Q: What does r2SCAN give for the (V_O–Ti_Ga) defect complex in monoclinic Ga2O3 (Ga site: 6-fold O coordination, mean distance 2.00 Å, O site: 3-fold Ga coordination, mean distance 1.87 Å, net moment 1 μB (q = +2) and 0 μB (q = +1), metastable geometry for q = +2) (remark: one charge is never the lowest (negative U); the pair isn't bound at some charges; such energies were too low in their lab check)?
A: The vertical photoluminescence energy for electron capture at charge +2 is 0.94 eV.